Calculated properties

PBEsol on HSE06 geometries gives a chromium atom occupying an aluminum lattice site in aluminum nitride (charge -1, spin 2, about C3v symmetry, nucleus: Al with 4 N at 1.85 to 1.91 Å, 3.08 Å from the atom with the most spin, mean of 3 alike) a ²⁷Al quadrupolar coupling constant of -1.82 MHz and a local spin population from Voronoi analysis of 0.006 electrons.
HSE06 gives C on Al's site next to Ge on Al's site in alpha-Al2O3 (R-3c) (charge -1, spin 1/2, about C3 symmetry, nucleus: Al with 6 O at 1.84 to 1.98 Å, 3.1 Å from the atom with the most spin, mean of 3 alike) (remark: this charge is never the stable one) a ²⁷Al quadrupolar coupling constant of 3.93 MHz, a η_EFG of 0.61 and a local spin population from Voronoi analysis of 0.002 electrons.